DFT results

Q: What does LAK on r²SCAN geometries give for an O atom (bonded to 3 In and 1 Zn; 3.64 Å from the defect) at interstitial H (charge -1; as a hydroxyl; nearest metals Ga at 2.7 Å, In at 2.8 Å, In at 2.8 Å, Zn at 2.9 Å and In at 2.9 Å) in InGaZnO4 in the amorphous phase (remark: such values missed their lab check; a learned potential made the glass; it may ionize in a larger cell; metals trap two of the electrons, and in HSE06 such forms are almost never as stable as charge +1)?
A: The ¹⁷O quadrupolar coupling constant C_Q is 2.03 MHz.